Computed values

According to a mean-field microkinetic model on r²SCAN+rVV10//rev-vdW-DF2 (worse than guessing on published processes), thermal ALD of iridium on the Ir(111) surface by sequential pulsing of (methylcyclopentadienyl)(1,5-cyclooctadiene)iridium(I) and N2H4 (doses: 10 Pa for 2 s then 100 Pa for 10 s, with 5 s purges, cod: 1,5-cyclooctadiene) (remark: this model missed its lab check; the model has no sink for the precursor's carbon, so any that stays limits growth; self-limited growth, with solid C favoured) has a net growth per cycle (GPC) of Ir at 400 °C of 0.69 atoms/nm².